Crystal; System; Theory; Remark; Activation energy of the defect's diffusivity (charge +2, 100 to 400 °C) [eV]; Log10 of the diffusivity's Arrhenius prefactor in cm²/s (charge +2, 100 to 400 °C)
oxygen vacancy (V_O) in amorphous indium gallium zinc oxide with In:Ga:Zn = 2:1:3; model 6 (162 atoms/cell); DD-PBE0 + transition-state theory with r2SCAN prefactors; "a learned potential made the glass; not checked against measurements"; 1.30; -1.5